Within r2SCAN + harmonic transition-state theory, a Ga dangling bond (backed by two As and one O) near the interface of Al2O3 on cation-terminated In0.5Ga0.5As(001) (0.5 Å into the In0.5Ga0.5As from interface 1, the upper cation-terminated (001) face of In0.5Ga0.5As against Al2O3, total charge 0, reaction: among the atoms of Ga• + NH3, a step that breaks N-H and forms Ga-H and Al-O) (remark: one path at one site in one model; a more direct path may be much lower; the products have a lower arrangement; only H's modes are counted, with one too many at the saddle; no tunnelling; not checked against measurements) is found to have a kr,H/kr,D at 125 °C of 1.4 and a kr,H/kr,D at 400 °C of 1.2.
an O vacancy near the interface of SiO2 on relaxed Si0.25Ge0.75(001) (1.4 Å into the amorphous SiO2 from interface 1, total charge 0, reaction: Si-Si + H2 → Si-H + H-Si) was studied in r2SCAN + harmonic transition-state theory (remark: one path at one site in one model; the products have a lower arrangement; only H's modes are counted; no tunnelling; not checked against measurements), where its kr,H/kr,D at 125 °C equals 2.6 and its kr,H/kr,D at 400 °C equals 1.9.
a regular Hf-O bond near the interface of HfO2 on GaAs(110) (1.8 Å into the amorphous HfO2 from interface 1, the upper (110) face of GaAs against HfO2, total charge 0, reaction: Hf-O + H2 → Hf-H + H-O) was studied in r2SCAN + harmonic transition-state theory (remark: one path at one site in one model; the products have a lower arrangement; only H's modes are counted; no tunnelling; not checked against measurements), where its kr,H/kr,D at 125 °C equals 3.8 and its kr,H/kr,D at 400 °C equals 2.4.
A Si dangling bond (backed by three Si, a centre of the Pb family) near the interface of interface between SiO2 and Si(001) in model 2 (1.1 Å into the Si from interface 1, total charge +1, reaction: Si-H → bare Si + H in a nearby bond) was studied in r2SCAN + harmonic transition-state theory (remark: one path at one site in one model; only H's modes are counted; no tunnelling; the same calculation in HSE06 missed its lab check), where its kr,H/kr,D at 125 °C equals 1.7 and its kr,H/kr,D at 400 °C equals 1.6.